## Ta₂NbSi₉C₁₂ (space group P31m)
LDA results
remark: doubtful: it includes the strain energy of another functional's geometry
energy of mixing from TaSi3C4 and NbSi3C4 in the P3m1 structure: 0.033 meV/atom